formula & symmetry & case & method & remark & result \\
\hline
Ni-Bi compound NiBi2 & Pa-3 & (001) face, 9.7 Å thick film & HISS & doubtful: it includes the strain energy of another functional's geometry & E_surf 0.34 J m⁻² \\
Ca-Hf-Zn compound CaHf4Zn5 & P4/mmm & (101) face, 13.0 Å thick film & r2SCAN+SOC & - & WF 3.81 eV \\